formula  symmetry  system  theory  remark  equilibrium activation energy of diffusion by Ir vacancies, from its most stable site (Ir-rich) [eV]  equilibrium activation energy of diffusion by Ir vacancies, from its most stable site (Si-rich) [eV]
iridium silicide (IrSi)  Pnma  Ru in solid solution, chemical potentials bounded by the elemental phases or spontaneous vacancy formation, competing compounds not considered  PBEsol on r2SCAN geometries  the same calculation in r2SCAN missed its lab check; this route is in doubt  4.72  3.26